Computed values

A surface Rh atom (bonded to 9 Rh, and to O of the adsorbate; 0.1 Å above the adsorbate-free surface's top heavy atom) beside intact adsorbed WOCl4 on bare Rh(111) (coverage 1.01 per nm²) was studied in RPBE ΔSCF on r²SCAN+rVV10 geometries (remark: its lab check passed, but had no case like this; partly dissociated, with a bond stretched by over 18%; at best metastable, as a reacted form is lower), where its core-level Rh 3d5/2 binding energy (from the Fermi level, calibrated to one measured line) equals 307.05 eV and its core-level Rh 3d5/2 binding-energy shift (relative to the substrate's own line) equals -0.17 eV.